We ran AM05 on an atomically thin sheet of molybdenum selenide (MoSe2) and found that its conduction band minimum below the vacuum level is 3.77 eV.

When an atomically thin sheet of SnZnSSe is calculated with HSE (remark: doubtful), the conduction band minimum below the vacuum level is 4.47 eV.

When an atomically thin sheet of titanium tin selenide (TiSn2Se6) (uniaxial strain of +1.5% parallel to the shortest primitive vector) is calculated with GGA-PBE, the conduction band minimum below the vacuum level is 5.69 eV.

We ran MS2 on an atomically thin sheet of Bi3SbTe6 (both in-plane lattice constants changed by +3.2%) and found that its conduction band minimum below the vacuum level is 4.84 eV.

When an atomically thin sheet of gallium telluride (GaTe) is calculated with GGA-PBEsol, the conduction band minimum below the vacuum level is 3.82 eV.

When a sheet of SnS is calculated with DFT-LDA, the conduction band minimum below the vacuum level is 3.42 eV.

We ran GGA-PBE on an atomically thin sheet of ordered W0.5Mo0.5Te2 and found that its conduction band minimum below the vacuum level is 3.55 eV.

When an atomically thin sheet of Sb4S3SeTe2 (uniaxially strained in-plane by +2.4%, normal to a shortest lattice vector) is calculated with GGA-PBEsol (remark: doubtful), the conduction band minimum below the vacuum level is 4.70 eV.

We ran PBE+D3 on an atomically thin sheet of Bi2Te2Se (both in-plane lattice constants changed by +2.4%) and found that its conduction band minimum below the vacuum level is 4.94 eV.

We ran GGA-PBEsol on a sheet of MgMnBr4 and found that its conduction band minimum below the vacuum level is 4.33 eV.

We ran GGA-PBEsol on an atomically thin sheet of ordered W0.5Mo0.5S2 and found that its conduction band minimum below the vacuum level is 5.66 eV.

We ran GGA-PBE on an atomically thin sheet of BiSbTe3 and found that its conduction band minimum below the vacuum level is 4.42 eV.